Ta$_5$W$_4$Cu intermetallic (P4/mmm) / r2SCAN / ε$_2$ at 0.5 eV excluding the intraband (Drude) term 91 / ε$_2$ at 0.75 eV excluding the intraband (Drude) term 56 / ε$_2$ at 1 eV excluding the intraband (Drude) term 42 / ε$_2$ at 1.25 eV excluding the intraband (Drude) term 39 / ε$_2$ at 1.5 eV excluding the intraband (Drude) term 22 / ε$_2$ at 2 eV excluding the intraband (Drude) term 20